Computed values

cubic Be₆P₃N (Ia3̄, No. 206) by DFT-HSE06 -> calculated least direct gap 1.28 eV